* clean β-Ga<sub>2</sub>O<sub>3</sub> (010) surface, ordered monolayer of the carboxylic acid C13H26O2 (R-COOH → RCOO* + H*, R = dodecyl, H* on a surface anion), 1-molecule cell, 1.46 molecules/nm²: BEEF-vdW on rev-vdW-DF2 geometries (remark: not checked against measurements; the uncoated surface has a lower, rebuilt form) reaction energy per molecule (from the uncoated surface and the gas, negative if favourable) -3.35 eV
* bare α-Al2O3(1-102), ordered monolayer of C6H6O (R-OH → RO* + H*, R = phenyl, H* on a surface anion), 2.74 molecules per nm², 2 per cell: optB88-vdW on rev-vdW-DF2 geometries (remark: not checked against measurements) reaction energy per molecule (from the uncoated surface and the gas, negative if favourable) -2.33 eV
* bare WC(0001), ending in W, ordered monolayer of the thiol C10H5F17S (R-SH → RS* + ½ H2, R = 1H,1H,2H,2H-perfluorodecyl), 1-molecule cell, 2.73 molecules/nm²: BEEF-vdW on rev-vdW-DF2 geometries (remark: not checked against measurements) reaction energy per molecule (from the uncoated surface and the gas, negative if favourable) -3.01 eV, work function of the uncoated surface 5.09 eV
* hydroxylated monoclinic HfO<sub>2</sub>(-111) with terminal and bridging OH densities of 2.3 and 2.3 nm⁻² respectively, ordered monolayer of the aminosilane C12H29NSi (O-H* + R-SiMe2(NMe2) → O-SiMe2R* + HNMe2, R = octyl), 1-molecule cell, 2.29 molecules/nm²: rev-vdW-DF2 (remark: not checked against measurements) reaction energy per molecule (from the uncoated surface and the gas, negative if favourable) -1.48 eV, reaction energy per area (from the uncoated surface and the gas, negative if favourable) -3.4 eV/nm²
* pristine (-111) facet of monoclinic-phase ZrO<sub>2</sub>, ordered monolayer of C6H6O (R-OH → RO* + H*, R = phenyl, H* on a surface anion), 1-molecule cell, 2.25 molecules/nm²: optB88-vdW on rev-vdW-DF2 geometries (remark: not checked against measurements) reaction energy per molecule (from the uncoated surface and the gas, negative if favourable) -2.19 eV
* bare hexagonal La<sub>2</sub>O<sub>3</sub>(0001), ordered monolayer of the phosphonic acid C6H7O3P (R-PO(OH)2 → RPO3H* + H*, R = phenyl, H* on a surface anion), 2-molecule cell, 3.74 molecules/nm²: optB88-vdW on rev-vdW-DF2 geometries (remark: not checked against measurements; protons moved, so the layer isn't quite the equation's product; includes a rearrangement of the surface) reaction energy per molecule (from the uncoated surface and the gas, negative if favourable) -4.07 eV
* bare Al(111), ordered monolayer of the carboxylic acid C5H10O2 (R-COOH → RCOO* + ½ H2, R = butyl), 4.84 molecules per nm², 1 per cell: optB88-vdW on rev-vdW-DF2 geometries (remark: not checked against measurements; a thicker slab binds a little more weakly) reaction energy per molecule (from the uncoated surface and the gas, negative if favourable) -2.29 eV
* (111) face of bare rhodium, ordered monolayer of the phosphonic acid C11H25O3P (R-PO(OH)2 → RPO3H* + ½ H2, R = undecyl), 1-molecule cell, 3.22 molecules/nm²: r2SCAN+rVV10 on rev-vdW-DF2 geometries (remark: not checked against measurements) reaction energy per molecule (from the uncoated surface and the gas, negative if favourable) -2.55 eV, work function of the uncoated surface 5.26 eV
* uncoated rutile-phase SnO<sub>2</sub>(110), ordered monolayer of the carboxylic acid C12H25NO2 (R-COOH → RCOO* + H*, R = 11-aminoundecyl, H* on a surface anion), 1-molecule cell, 2.33 molecules/nm²: rev-vdW-DF2 (remark: not checked against measurements; sensitive to the slab's thickness) reaction energy per molecule (from the uncoated surface and the gas, negative if favourable) -3.39 eV, reaction energy per area (from the uncoated surface and the gas, negative if favourable) -7.9 eV/nm²
* bare RuAl(110) surface, ordered monolayer of the alcohol C10H5F17O (R-OH → RO* + ½ H2, R = 1H,1H,2H,2H-perfluorodecyl), 2-molecule cell, 2.28 molecules/nm²: optB88-vdW on rev-vdW-DF2 geometries (remark: not checked against measurements; r2SCAN+rVV10's magnetism here may be an artefact) reaction energy per molecule (from the uncoated surface and the gas, negative if favourable) -2.15 eV
* (111) face of bare gold, ordered monolayer of the phosphonic acid C11H25O3P (R-PO(OH)2 → RPO3H* + ½ H2, R = undecyl), 1-molecule cell, 4.58 molecules/nm²: r2SCAN+rVV10 on rev-vdW-DF2 geometries (remark: not checked against measurements; without the herringbone reconstruction) reaction energy per molecule (from the uncoated surface and the gas, negative if favourable) -1.46 eV, work function of the uncoated surface 5.25 eV
* (110) face of bare tantalum, ordered monolayer of the thiol C11H25NS (R-SH → RS* + ½ H2, R = 11-aminoundecyl), 2-molecule cell, 5.21 molecules/nm²: rev-vdW-DF2 (remark: not checked against measurements) reaction energy per molecule (from the uncoated surface and the gas, negative if favourable) -3.58 eV, reaction energy per area (from the uncoated surface and the gas, negative if favourable) -18.6 eV/nm², work function of the uncoated surface 5.06 eV
* (111) face of bare iridium, ordered monolayer of the phosphonic acid C7H9O3P (R-PO(OH)2 → RPO3H* + ½ H2, R = benzyl), 2-molecule cell, 3.93 molecules/nm²: r2SCAN+rVV10 on rev-vdW-DF2 geometries (remark: not checked against measurements; a thicker slab probably binds a little more strongly) reaction energy per molecule (from the uncoated surface and the gas, negative if favourable) -1.96 eV
* bare ZrN(100) surface, ordered monolayer of the phosphonic acid C6H7O3P (R-PO(OH)2 → RPO3H* + ½ H2, R = phenyl), 2-molecule cell, 3.82 molecules/nm²: rev-vdW-DF2 (remark: not checked against measurements) reaction energy per molecule (from the uncoated surface and the gas, negative if favourable) -4.16 eV, reaction energy per area (from the uncoated surface and the gas, negative if favourable) -15.9 eV/nm², work function of the uncoated surface 2.73 eV
* bare Pt(111), ordered monolayer of the phosphonic acid C6H7O3P (R-PO(OH)2 → RPO3H* + ½ H2, R = phenyl), 5 molecules per nm², 2 per cell: BEEF-vdW on rev-vdW-DF2 geometries (remark: not checked against measurements; includes a rearrangement of the surface) reaction energy per molecule (from the uncoated surface and the gas, negative if favourable) -0.40 eV
* bare tetragonal SrTiO3(001), SrO-ended, ordered monolayer of the carboxylic acid C11H5F17O2 (R-COOH → RCOO* + H*, R = 1H,1H,2H,2H-perfluorodecyl, H* on a surface anion), 1-molecule cell, 1.65 molecules/nm²: optB88-vdW on rev-vdW-DF2 geometries (remark: not checked against measurements) reaction energy per molecule (from the uncoated surface and the gas, negative if favourable) -3.78 eV